First-principles data

- Rh2PdAuNi4Ge4 [I4mm], +1.6% biaxial strain in the (001) plane: GGA-PBEsol cell volume per atom 13.5 A^3/atom
- D022 titanium trialuminide: GGA-PBEsol cell volume per atom 15.6 A^3/atom